First-principles data

Compound  Symmetry  Theory  Result
trigonal V4CP2N  P-3m1  r²SCAN  Im ε_inter at ħω = 0.5 eV 81; Im ε_inter at ħω = 0.75 eV 57; Im ε_inter at ħω = 1 eV 39; Im ε_inter at ħω = 1.25 eV 28; Im ε_inter at ħω = 1.5 eV 24; Im ε_inter at ħω = 2 eV 22
triclinic Mg4ZnIn5  P-1  r²SCAN  Im ε_inter at ħω = 0.5 eV 154; Im ε_inter at ħω = 0.75 eV 78; Im ε_inter at ħω = 1 eV 54; Im ε_inter at ħω = 1.25 eV 50; Im ε_inter at ħω = 1.5 eV 40; Im ε_inter at ħω = 2 eV 20
LaRu2GeN  Cmcm  r²SCAN  Im ε_inter at ħω = 3 eV 14; Im ε_inter at ħω = 5 eV 7.1
orthorhombic CaPt2Si  Pnma  r²SCAN  Im ε_inter at ħω = 0.5 eV 39; Im ε_inter at ħω = 0.75 eV 35; Im ε_inter at ħω = 1 eV 26; Im ε_inter at ħω = 1.25 eV 20; Im ε_inter at ħω = 1.5 eV 20; Im ε_inter at ħω = 2 eV 15
rhombohedral Mg4NiAu2  R-3m  r²SCAN  Im ε_inter at ħω = 3 eV 10; Im ε_inter at ħω = 5 eV 4.2
LaAgGa  Imm2  r²SCAN  Im ε_inter at ħω = 3 eV 9.6; Im ε_inter at ħω = 5 eV 6.8
CaAgBi2  P4/mmm  r2SCAN+rVV10  Im ε_inter at ħω = 0.5 eV 22; Im ε_inter at ħω = 0.75 eV 26; Im ε_inter at ħω = 1 eV 17; Im ε_inter at ħω = 1.25 eV 9.4; Im ε_inter at ħω = 1.5 eV 7.6; Im ε_inter at ħω = 2 eV 9.0
rhombohedral Sc3Ir4Sn  R-3m  r²SCAN  Im ε_inter at ħω = 3 eV 9.7; Im ε_inter at ħω = 5 eV 15
tetragonal K8CaSe6  I-42m  r2SCAN+rVV10  Im ε_inter at ħω = 3 eV 0.01; Im ε_inter at ħω = 5 eV 4.8
tetragonal Sr2Ir3CuGa4  P-4m2  r²SCAN  Im ε_inter at ħω = 3 eV 10; Im ε_inter at ħω = 5 eV 4.8
tetragonal Ba2Ag3AlGe4  P-4m2  r²SCAN  Im ε_inter at ħω = 3 eV 14; Im ε_inter at ħω = 5 eV 6.3
orthorhombic LaPd2In  Pmma  r²SCAN  Im ε_inter at ħω = 3 eV 14; Im ε_inter at ħω = 5 eV 7.4